## ZnFe3S4 (space group P-43m, No. 215)
MACE-MPA-0 (machine-learned potential) results
remark: not the ground state
longitudinal speed of sound in a polycrystal: 3.620 km/s
transverse speed of sound in a polycrystal: 1.714 km/s
elastic Debye temperature: 218.5 K

## Mg3CuN (space group Pm-3m, No. 221)
PET-OMat-S (machine-learned potential) results
longitudinal speed of sound in a polycrystal: 6.544 km/s
transverse speed of sound in a polycrystal: 3.925 km/s
elastic Debye temperature: 521.9 K

## Rh7Cd (space group Fm-3m, No. 225)
HSE06 results
longitudinal speed of sound in a polycrystal: 5.905 km/s
transverse speed of sound in a polycrystal: 3.282 km/s
elastic Debye temperature: 450.7 K

## Cs2NaYbI6 (space group Fm-3m)
SevenNet-0 (machine-learned potential) results
longitudinal speed of sound in a polycrystal: 1.854 km/s
transverse speed of sound in a polycrystal: 0.843 km/s
elastic Debye temperature: 77.59 K

## SrAg2Te2 (space group C2/c, No. 15)
HISS results
longitudinal speed of sound in a polycrystal: 2.889 km/s
transverse speed of sound in a polycrystal: 1.431 km/s
elastic Debye temperature: 151.1 K

## CrCo7 (space group P-6m2)
r²SCAN results
remark: doubtful
longitudinal speed of sound in a polycrystal: 5.080 km/s
transverse speed of sound in a polycrystal: 3.143 km/s
elastic Debye temperature: 466.0 K

## Yb3PbC (space group Pm-3m, No. 221)
SevenNet-0 (machine-learned potential) results
remark: doubtful: the cell is unstable against strain in DFT
longitudinal speed of sound in a polycrystal: 2.632 km/s
transverse speed of sound in a polycrystal: 1.529 km/s
elastic Debye temperature: 172.5 K

## WGa12 (space group Im-3)
SevenNet-l3i5 (machine-learned potential) results
longitudinal speed of sound in a polycrystal: 3.076 km/s
transverse speed of sound in a polycrystal: 1.187 km/s
elastic Debye temperature: 153.3 K

## Cu3SbTe4 (space group P-43m, No. 215)
MACE-MPA-0 (machine-learned potential) results
longitudinal speed of sound in a polycrystal: 3.198 km/s
transverse speed of sound in a polycrystal: 1.415 km/s
elastic Debye temperature: 154.9 K

## Ir7Ga (space group Fm-3m)
rev-vdW-DF2 results
longitudinal speed of sound in a polycrystal: 5.274 km/s
transverse speed of sound in a polycrystal: 2.954 km/s
elastic Debye temperature: 403.5 K

## CoTi2O4 (space group Fd-3m, No. 227)
MACE-MPA-0 (machine-learned potential) results
longitudinal speed of sound in a polycrystal: 6.927 km/s
transverse speed of sound in a polycrystal: 3.158 km/s
elastic Debye temperature: 475.7 K

## L12 VRh3
PET-OMat-S (machine-learned potential) results
longitudinal speed of sound in a polycrystal: 6.412 km/s
transverse speed of sound in a polycrystal: 3.733 km/s
elastic Debye temperature: 515.0 K

## Cr2Ir3Pt3 (space group Fmmm, No. 69)
PBEsol results
longitudinal speed of sound in a polycrystal: 5.366 km/s
transverse speed of sound in a polycrystal: 3.081 km/s
elastic Debye temperature: 423.9 K

## MgZr3P (space group Pm-3m, No. 221)
MACE-MPA-0 (machine-learned potential) results
longitudinal speed of sound in a polycrystal: 5.373 km/s
transverse speed of sound in a polycrystal: 2.761 km/s
elastic Debye temperature: 321.2 K

## Cs2NaAsF6 (space group Fm-3m, No. 225)
PET-MAD-S 1.6 (machine-learned potential) results
longitudinal speed of sound in a polycrystal: 3.845 km/s
transverse speed of sound in a polycrystal: 2.135 km/s
elastic Debye temperature: 273.2 K

## Mn2Ir4TlAl (space group P4/mmm, No. 123)
r²SCAN results
remark: not the ground state
longitudinal speed of sound in a polycrystal: 4.243 km/s
transverse speed of sound in a polycrystal: 1.908 km/s
elastic Debye temperature: 261.1 K

## Cs2RbAsF6 (space group Fm-3m, No. 225)
PET-MAD-S 1.6 (machine-learned potential) results
longitudinal speed of sound in a polycrystal: 3.509 km/s
transverse speed of sound in a polycrystal: 1.807 km/s
elastic Debye temperature: 218.6 K

## B3P2As (space group Pmm2, No. 25)
GFN1-xTB (tight binding) results
longitudinal speed of sound in a polycrystal: 9.407 km/s
transverse speed of sound in a polycrystal: 5.911 km/s
elastic Debye temperature: 838.5 K

## MnSn2 (space group P4/mmm, No. 123)
PBEsol results
remark: not the ground state
longitudinal speed of sound in a polycrystal: 3.537 km/s
transverse speed of sound in a polycrystal: 1.817 km/s
elastic Debye temperature: 217.6 K

## Fe3CoNi2 (space group C2/m)
PBEsol results
longitudinal speed of sound in a polycrystal: 5.891 km/s
transverse speed of sound in a polycrystal: 3.120 km/s
elastic Debye temperature: 470.2 K

## WZn6 (space group Fm-3m, No. 225)
PET-OMAD-S (machine-learned potential) results
longitudinal speed of sound in a polycrystal: 4.541 km/s
transverse speed of sound in a polycrystal: 2.477 km/s
elastic Debye temperature: 329.7 K

## MgZrCu4 (space group F-43m, No. 216)
PET-OMAD-S (machine-learned potential) results
longitudinal speed of sound in a polycrystal: 5.167 km/s
transverse speed of sound in a polycrystal: 2.808 km/s
elastic Debye temperature: 386.2 K

## Mn2RuIn (space group F-43m, No. 216)
MACE-MPA-0 (machine-learned potential) results
longitudinal speed of sound in a polycrystal: 4.363 km/s
transverse speed of sound in a polycrystal: 2.021 km/s
elastic Debye temperature: 271.9 K

## gamma′-TaCo3
SevenNet-l3i5 (machine-learned potential) results
longitudinal speed of sound in a polycrystal: 5.278 km/s
transverse speed of sound in a polycrystal: 2.460 km/s
elastic Debye temperature: 359.6 K